| crystal | case | method | remark | binding energy of the Mo 3d5/2 photoemission line (zero at the Fermi level, calibrated using one measured line) [eV] | Mo 3d5/2 CLS relative to the substrate component [eV] | initial-state contribution to the Mo 3d5/2 core-level shift relative to the substrate peak [eV] | final-state relaxation term in BE(Mo 3d5/2) − BE(substrate Mo 3d5/2) [eV] |
|---|---|---|---|---|---|---|---|
| uncovered (110) face of molybdenum | surface Mo atom (bonded to 10 Mo, and to C of the adsorbate; level with the adsorbate-free surface's top heavy atom) beside intact adsorbed CO2, 0.89 nm⁻² coverage | r2SCAN ΔSCF on r2SCAN+rVV10 geometries | at best metastable, as a reacted form is lower | 227.61 | -0.28 | -0.21 | -0.07 |